Simulation summary

ordered MgSiP0.5Sb0.5As in C2, (001) plane strained biaxially by +1.5%; r²SCAN (remark: doubtful); static permittivity 11.5